Simulation summary

Calculations on TaRu3 (P63/mmc) with r²SCAN+SOC yield a density of electronic states g(E) within roughly 0.2 eV on either side of the Fermi level of 1.128 states/eV per atom. Calculations on Rb2SnAs2 (Ibam) with optB88-vdW yield a formation energy from the elements of -0.46 eV/atom. With DFT (PBEsol), we obtain for Zn5InGe (P4/mmm) a lowest zone-center optical phonon frequency (negative if imaginary) of 40.46 1/cm. With HSE06 hybrid DFT, we obtain for TiTl₂Br₆ (C2/m, No. 12) (with the lattice vectors of Tl₂ZrBr₆) a ⟨dNN⟩ of 2.714 Å and a mean bond length between the Ti site and its 6 nearest neighbours of 2.512 Å.